We ran WC on a (112̄0) slab of ordered In₀.₈Ga₀.₂As (R3m) (6.4 Å film) and found that its EA is 4.52 eV.